Calculations on the YPdBi$_{2}$(100) surface in P4/nmm (6.9 Å film) with BLYP yield a workfunction of 3.76 eV.
Calculations on the Y$_{2}$Pt(001) surface in Pnma (17.4 Å film) with r2SCAN yield a workfunction of 2.82 eV.
With PBEsol, we obtain for the (110) surface of Sc4FeZn3 in P4/mmm (11.3 Å film) a net magnetization of 0.05 Bohr magnetons per atom.
With HSE06, we obtain for Se incorporated on the S sublattice in RbCrS$_{2}$O$_{8}$ in P$\bar{3}$ (1 in 6) a computed largest gap near E$_{F}$ of 4.885 eV, a computed E$_{LUMO}$ − E$_{HOMO}$ of 4.885 eV, a net spin magnetisation per cell of 9 μ_B and a maximum site-projected spin moment of 2.598 μ_B.
With PET-MAD-S 1.6 (machine-learned potential), we obtain for VB$_{3}$ in R$\bar{3}$m a formation energy of -0.54 eV atom⁻¹.
With PBEsol, we obtain for BaSr$_{5}$ZrO$_{8}$ in Immm a Debye temperature from elastic constants of 420.9 K.
Calculations on CaAg$_{6}$Ga$_{4}$ in P$\bar{6}$m2 with PET-MAD-S 1.6 (machine-learned potential) yield an elastic stiffness constant C$_{44}$ of 22.76 GPa and a ν (Hill average) of 0.374.
Calculations on LaCuO3 in R-3c with HSE06 yield a computed bandgap energy of 0.00 eV.